compound	symmetry	functional	work function Φ [eV]
B2 FeV(221) slab	-	DFT (r2SCAN)	3.97
PbCo2Zr2(100) slab	P4/mbm, tetragonal	DFT (r2SCAN)	3.61